First-principles data

## (N,N'-diisopropylacetamidinato)copper dimer adsorbed on bare Cu(111), molecular adsorption, coverage 0.67 nm⁻²
r²SCAN+rVV10 results
shortest adsorbate Cu–surface Cu bond length: 2.53 Å
shortest bond from adsorbate N to surface Cu: 2.30 Å
largest change in Cu-N bond length on adsorption: 0.092 Å
largest change in C-N bond length on adsorption: 0.040 Å
largest change in d(C–C) from the free to the adsorbed molecule: -0.014 Å